crystal	system	method	remark	result
single Ca atom on freestanding graphene containing a 21.8° tilt grain boundary composed of 5-7 rings	-	r²SCAN+rVV10	this method missed its lab check	E_bind at the most favourable binding site, free-atom reference, positive when bound 2.10 eV; energy at the top of the pass-through barrier, relative to the atom far from the sheet 7.82 eV; formation energy at the most stable site, referenced to bulk Ca 0.14 eV; ΔETS for passing through the sheet (ref. bulk Ca) 10.06 eV; energy of the most strongly bound site measured from the adatom state on the pristine sheet -0.90 eV; transition-state energy for passing through the sheet, relative to an adatom on the pristine sheet 9.02 eV
Ru in place of one Al atom in the top plane of the Al/Ni-terminated NiAl(110) surface	-	rev-vdW-DF2	this method missed its lab check on pure metals	energy to replace one aluminum atom with ruthenium using the elemental solids as reservoirs 2.36 eV; energy change on moving the impurity to this site from an equivalent site 4.2 Å below the surface 0.31 eV
pristine NiSi(010) in the Pnma setting with b as the smallest lattice parameter	O atom (in OH; bonded to H, and to Si of the surface) of reacted acetic acid (split into C2H3O (on Ni and Si) and OH (on Si)), coverage 0.89 × 10¹⁴ cm⁻²	r²SCAN ΔSCF on r²SCAN+rVV10 geometries	its lab check passed, but had no case like this; the thin slab distorts; the surface is metastable, as it has a lower form; other products may be lower	O 1s BE (vs. EF, one-point calibration to experiment) 531.36 eV
β-Si3N4(0001) with surface group densities of 6.0 nm⁻² for OH and 6.0 nm⁻² for NH	etch step (*N)2(*NH)SiF + HF(g) + H2O(g) → (*N)2SiF2···*NH2 + H2O(g) (HF adding across the Si-N back bond (to *NH), with H2O as the proton's relay), A_cell = 1.50 nm²	r²SCAN+rVV10	this method missed its lab check on barriers; a higher saddle may lie on the way; a lower path may exist; the surface is metastable, as it has a lower form	reaction barrier measured from the adsorbed initial state 1.57 eV; energy of the transition state with respect to the infinitely separated reactants 0.38 eV; E(TS) − E(adsorbed products) 0.72 eV
tungsten at the coincidence-lattice interface of molybdenum (110) with the (0001) face of β-phase Si3N4	1 solute per 1.05 nm², 15:2 surface unit cell match, twist angle 19.5°, Si3N4 strain 3.6% and 1.5%	RPBE	the same calculation in r2SCAN missed its lab check; an idealized interface, with no sites tried inside the Si3N4; includes a transfer of charge that parted faces wouldn't have	Rice-Wang change in cleavage work per impurity atom (negative when embrittling), impurity left on the Si3N4 side of the cleaved interface 2.05 eV
the reaction N2H4* + O* → NH2NH* + OH* on Ru(0001) precovered with 11.8 O per nm²	1.02 nm² cell	harmonic transition-state theory on RPBE//rev-vdW-DF2	the barrier may be too low, as DFT didn't follow the whole path	base-10 logarithm of the per-site forward rate constant in s⁻¹ at 200 °C and unit coverages 3.7; base-10 logarithm of the per-site forward rate constant in s⁻¹ at 300 °C and unit coverages 5.2; base-10 logarithm of the per-site forward rate constant in s⁻¹ at 400 °C and unit coverages 6.4; log10(k_rev/s⁻¹) at 300 °C, per site at unit coverages 5.2
one F atom replacing one O atom in amorphous In-Ga-Zn oxide (In:Ga:Zn atomic ratio 2:1:3)	O site originally coordinated by Ga (1.87 Å) and three Zn (1.97, 2.02, 2.20 Å), EF at the CBM, referenced to ½F2 and ½O2	HSE06	a learned potential made the glass; not checked against measurements; one site in one model; in a larger cell the conduction band may take its electrons; includes a lasting rearrangement of the glass	formation energy in charge state -1 0.23 eV
amorphous HfO2 film surface with an areal OH density of 6.7/nm²	dimethylbis(methylcyclopentadienyl)hafnium adsorbed on a full inhibitor layer of bis(dimethylamino)dimethylsilane (bound by SiMe2(NMe2)2 + H* → SiC4H12N* + C2H7N; 1.7 per nm²), in-plane cell area 1.19 nm²	r²SCAN+rVV10	crowded by its periodic images; one patch of a glass that a learned potential made	shortest distance from the molecule's C to an inhibitor's H 2.64 Å; precursor Hf height above the top non-hydrogen atom of the undisturbed layer 1.5 Å; adsorbate net charge from Bader analysis -0.01 e